First-principles data

At the r2SCAN+rVV10 level, amorphous Sn59Zn41 oxide (remark: a learned potential made the glass) shows a density ρ of 6.37 g cm⁻³.